First-principles data

Within RPBE on rescaled r²SCAN geometries, the Si_Cu–F_Cu defect pair in cubic copper in Fm-3m, cubic (108-site supercell) (remark: the same calculation in r2SCAN missed its lab check on indium's pairs in Cu and Ag) is found to have an E_bind for the most energetically favourable geometry found (positive if bound) of 0.099 eV. The substitutional-interstitial Co-O pair (Co on the Al site) in cubic aluminum in Fm-3m, cubic (108-site supercell, 4.41 Å apart, sharing 1 host neighbour, O beside 4 Al) was studied in RPBE on rescaled r²SCAN geometries (remark: not checked against measurements; takes r2SCAN's k-mesh correction, which is too large for this functional; too high if the lone guest has a lower state with a moment; may not be converged with the k-mesh), where its binding energy (positive for attraction) equals 0.042 eV.